DFT results

When Ru substituting for Co (site 1 of 2) in Co2NiCuAl4 in Pmm2 (1 in 8) is calculated with GGA-PBEsol, the substitution energy is -0.23 eV.
We ran DFT-LDA on the point defect Al_{Zn} (site 4 of 7) in CdS8Zn7 in Pm, No. 6 (1 in 14) (remark: doubtful: it includes the strain energy of another functional's geometry) and found that its substitution energy is 0.99 eV.
We ran MS2 on the point defect Ga_{V} in tetragonal zircon BiO4V in I4_1/amd, No. 141 (1 in 6) (remark: doubtful: it includes the strain energy of another functional's geometry) and found that its substitution energy is 5.75 eV.
We ran HSE on Mo substituting for Ti in TiNbSi in P31m (1 in 9) and found that its substitution energy is 1.05 eV.
When V substituting for Ge in GeAs2Te4 in R-3m (1 in 4) is calculated with r2SCAN+rVV10 (remark: doubtful), the substitution energy is -0.95 eV.
When the point defect Cl_{Se} (site 1 of 4) in CdS2Se4Zn5 in P3m1, No. 156 (1 in 12) is calculated with DFT-LDA (remark: doubtful: it includes the strain energy of another functional's geometry), the substitution energy is 0.99 eV.
We ran r²SCAN on the point defect Ru_{Fe} (site 3 of 3) in Fe12Sc in I4/mmm, No. 139 (1 in 24) (remark: doubtful: it includes the strain energy of another functional's geometry) and found that its substitution energy is -0.18 eV.
When the point defect Ti_{Hf} (14-fold site) in Hf4O in Pm-3m, No. 221 (1 in 32) is calculated with HSE (remark: doubtful: it includes the strain energy of another functional's geometry), the substitution energy is 0.13 eV.
We ran DFT-LDA on Cu substituting for Si in SiN2 in Pa-3 (1 in 8) (remark: doubtful: it includes the strain energy of another functional's geometry) and found that its substitution energy is 5.63 eV.
When the point defect Zn_{Ga} (next to 6 Ga, 6 Pd and 1 Pt) in Ga4Pd3Pt in R3, No. 146 (1 in 16) is calculated with GGA-PBEsol, the substitution energy is 0.46 eV.
When the point defect Ga_{Ge} (site 3 of 3) in Ge3Si in Pmma, No. 51 (1 in 24) is calculated with r2SCAN+SOC (remark: doubtful: it includes the strain energy of another functional's geometry), the substitution energy is 0.33 eV.
When the point defect S_{N} (next to 2 Ge) in GeN4Y2Zn in Pm, No. 6 (1 in 16) is calculated with HSE (remark: doubtful: it includes the strain energy of another functional's geometry), the substitution energy is -1.62 eV.
When As substituting for Se (5-fold site) in BaSe3 in Cmcm (1 in 24) is calculated with r²SCAN, the substitution energy is 1.46 eV.
When the point defect Sb_{As} (site 3 of 3) in As3S6Sc in P2_1/m, No. 11 (1 in 12) is calculated with HSE06+D3(BJ) (remark: doubtful: it includes the strain energy of another functional's geometry), the substitution energy is -0.46 eV.
We ran r2SCAN+SOC on the point defect Cd_{In} in InPt7 in Fm-3m, No. 225 (1 in 8) (remark: doubtful: it includes the strain energy of another functional's geometry) and found that its substitution energy is 0.49 eV.
We ran r²SCAN on the point defect Ti_{Ta} in AlSiTa4 in I422, No. 97 (1 in 16) and found that its substitution energy is -0.20 eV.
When the point defect Pt_{Cu} (next to 5 In and 9 Ni) in Cu3In4Ni5 in P3m1, No. 156 (1 in 9) is calculated with HSE, the substitution energy is -0.73 eV.
When the point defect In_{Nb} in rhombohedral KNbO3 in R3m, No. 160 (1 in 7) is calculated with GGA-PBEsol, the substitution energy is 7.83 eV.
When the point defect C_{N} in Al2NP in Pmc2_1, No. 26 (1 in 16) is calculated with r²SCAN, the substitution energy is 2.96 eV.
We ran r2SCAN+rVV10 on Sn substituting for Zr in monoclinic ZrO2 in P21/c (1 in 8) and found that its substitution energy is 6.08 eV.
When Cu substituting for Ti in Ti2Ag in I4/mmm (1 in 18) is calculated with HSE, the substitution energy is 0.88 eV.
We ran r2SCAN+rVV10 on the point defect Cu_{Zn} (site 3 of 4) in Cd3O7Zn4 in Cm, No. 8 (1 in 12) and found that its substitution energy is 2.45 eV.
We ran r2SCAN+rVV10+SOC on the point defect Cd_{Cu} (6-fold site) in Cu7LaO12 in Im-3, No. 204 (1 in 14) (remark: doubtful: it includes the strain energy of another functional's geometry) and found that its substitution energy is 0.07 eV.
We ran SevenNet-l3i5 (machine-learned potential) on the point defect Ag_{Pt} in Au3Pt in P-6m2, No. 187 (1 in 9) and found that its substitution energy is 0.10 eV.